Simulation summary

tetragonal Be2GeSiN4 (I-4) by r2SCANh => calculated energy gap 4.8 eV
orthorhombic Pd5In3 (Pbam) by r²SCAN => calculated energy gap 0.0 eV
Ag3VTe4 (P-43m) by HSE => calculated energy gap 1.3 eV
trigonal KAlTiO4 (P-3) by HSE => calculated energy gap 6.5 eV
triclinic AgFe3Se5 (P1) by HSE => calculated energy gap 1.6 eV
tetragonal HgZn4S5 (I-4) by HSE => calculated energy gap 2.6 eV
rhombohedral Rb2MgHgF6 (R-3m) by HSE => calculated energy gap 5.1 eV
orthorhombic NaBeP (Pnma) by DD-RSH-CAM => calculated energy gap 2.4 eV
LuCrSe3 (Cmcm) by r²SCAN => calculated energy gap 0.5 eV
tetragonal MnHfTaO6 (P42nm) by GGA-PBE => calculated energy gap 0.3 eV
tetragonal Ba3In2O5Cl2 (I4/mmm) by HSE => calculated energy gap 2.9 eV
Na2BaWO5 (Ama2) by r²SCAN => calculated energy gap 3.8 eV